Computed values

HSE06+D3 predicts that C16H11ClO (P1) (remark: doubtful) has a CBM effective mass of 6.79 m₀.
HSE12 predicts that LiICl2 (P63/mmc) has a CBM effective mass of 0.53 m₀.
rVV10 predicts that CTe2 (Pbcn) (+2.4% biaxial strain in the (001) plane, other dimensions held) (remark: doubtful) has a CBM effective mass of 0.70 m₀.
HSE06+D3(BJ) gives C16H10ZnN4O2 (P-1) (at 1 GPa) (remark: doubtful: the cell isn't fully relaxed) a CBM effective mass of 6.05 m₀.